Computed values

RPBE + a wind-force scattering model predicts that the Al solute–vacancy exchange jump into a neighboring Ru site of Ru [P63/mmc] (jump vector (0.33, 0.67, 0.5) in fractional coordinates, jump length 2.64 Å) (remark: the same calculation in r2SCAN missed its lab check; its sign is often wrong in transition metals) has an electron-wind coefficient K, the wind's effective charge times the resistivity (negative if pushed along the electron flow) (current along the jump) of 71 μΩ cm.